LC-ωPBE-D3(BJ)/SMD//B3LYP-D4 run on aqueous oxidation of the Si-P bond of Si(OH)3-PH2 (a cluster model of phosphorus-doped silicon) by HO2⁻, reactants plus 3 explicit H2O, etchant conc. 1 M, multistep oxidative route (remark: this method missed its lab check; the change with temperature is unreliable) finished: log10 of the per-bond transition state theory rate in s⁻¹ at 80 °C in 1 M etchant = 0.5
r²SCAN-D4/SMD//B3LYP-D4 run on H₃PO₄-induced splitting of TaO(OH)₂-OTaO(OH)₂ (Ta₂O₅ model cluster) at its Ta–O bond under aqueous conditions, 1 M etchant, no further explicit water, pathway beginning with the metal binding the incoming group (remark: this method missed its lab check; the change with temperature is unreliable; the metal has fewer neighbors than in many solids, so may react far more easily than its film; the metal may hold too few waters; ωB97M-V's barriers on metals are below measured ones; forms with a further bridge, which can be much lower, were left out) finished: log10 of the per-bond transition state theory rate in s⁻¹ at 80 °C in 1 M etchant = 3.5, log10 of the per-bond transition state theory rate in s⁻¹ at 160 °C in 1 M etchant = 5.0
r²SCAN-D4/SMD//B3LYP-D4 run on Al–O bond cleavage in AlF₂(H₂O)-OAl(OH)₂(H₂O) (a cluster model of Al₂O₃) by F⁻ in aqueous solution, plus 3 explicit H2O, etchant conc. 1 M, route beginning with attachment of the incoming group to the metal (remark: this method missed its lab check; the change with temperature is unreliable; the metal has fewer neighbors than in many solids, so may react far more easily than its film; the metal may hold too few waters; ωB97M-V's barriers on metals are below measured ones; forms with a further bridge, which can be much lower, were left out) finished: log10 of the per-bond transition state theory rate in s⁻¹ at 80 °C in 1 M etchant = 7.3
r²SCAN-D4/SMD//B3LYP-D4 run on SiH(OH)-Si bond along an edge of a ten-atom silicon cage with H caps, as on Si(100), under aqueous H₂O₂/HF oxidation, 1 mol dm⁻³ preassociated etchant, 3 further water molecules treated explicitly, oxidation in more than one elementary step (remark: this method missed its lab check; the change with temperature is unreliable) finished: log10 of the reaction rate per bond in 1/s from the Eyring equation at 80 °C with the preassociated etchant complex at 1 M = 3.4